DFT results

TlGa₃Al₂As₆ (P3m1)
functional: SevenNet-0 (machine-learned potential)
enthalpy of formation: -0.30 eV/atom